First-principles data

[rev-vdW-DF2] Al(CH3)3 on the (10-15) surface of ruthenium precovered with 5.9 aluminum atoms per nm², 1.35 nm² cell (remark: an adsorbed state may be short-lived; it may split as it lands): d_min(Al–Ru), adsorbate Al to surface Ru = 2.48 Å, shortest adsorbate-surface Al-Al bond length = 2.88 Å, d_min(C–Al), adsorbate C to surface Al = 2.08 Å, longest aluminum-carbon bond length in the adsorbate = 2.54 Å